Simulation summary

PBEsol predicts that the (101) face of HfTaGe in P4/nmm (10.2 Å thick) has a N(E) within ~0.2 eV of E$_{F}$ of 0.836 states/eV per atom.
r2SCAN gives MgLa2 in Cmcm a V/N of 33.9 Å³ per atom.
optB88-vdW predicts that Ir$_{4}$Cu$_{3}$O$_{12}$ in Im$\bar{3}$ has a N(E) within ~0.4 eV of E$_{F}$ of 0.784 states/eV per atom.
HSE06 gives Cu$_{4}$In$_{2}$SnSb in Pm a heat of formation of 0.01 eV per atom.
HSE06 gives Al$_\text{Zn}$ in Ca$_{3}$ZnO in R$\bar{3}$m (1 in every 7 substituted) a ΔE$_{sub}$ of -0.40 eV.
HSE06 predicts that Ir$_\text{Pt}$ (site 2 of 4) in Pt$_{9}$Sn$_{2}$Sb in P4/mmm (1 in every 18 substituted) has a ΔE$_{sub}$ of 0.59 eV.
PBEsol predicts that Co$_\text{In}$ in thortveitite-type In$_{2}$Si$_{2}$O$_{7}$ (1 in every 6 substituted) has a total spin magnetic moment of the cell of 4 Bohr magnetons and a largest local magnetic moment (spin contribution) of 2.944 Bohr magnetons.
PBEsol predicts that FeCoNi$_{3}$ in R3m has a V/N of 10.5 Å³ per atom.
HISS+SOC gives ordered W$_{0.4}$Mo$_{0.6}$S$_{1.8}$Se$_{0.2}$ in Cm a calculated lowest direct band-gap energy E$_{dir}$ of 1.997 eV and a hole eff. mass (directional harmonic avg.) of 0.639 m_0.
r2SCAN gives La$_{4}$PdRh$_{3}$ in Cm a D$_{calc}$ of 8.373 g/cm³, an average nearest-neighbor distance of 2.929 Å, an a of 7.995 Å, a lattice parameter b of 8.508 Å, a lattice constant c of 6.026 Å and an angle β between the conventional lattice vectors a and c of 110.0 deg.
HSE06 predicts that ordered ZnS$_{0.2}$Se$_{0.4}$Te$_{0.4}$ in Cm has a calculated largest energy gap near the Fermi level of 2.022 eV and a calculated HOMO-LUMO gap of 2.022 eV.
DD-RSH-CAM predicts that Al substituting for Ga in Ga2Se2Te in I41md (25% Al) has a calculated largest energy gap near the Fermi level of 2.912 eV and a calculated HOMO-LUMO gap of 2.912 eV.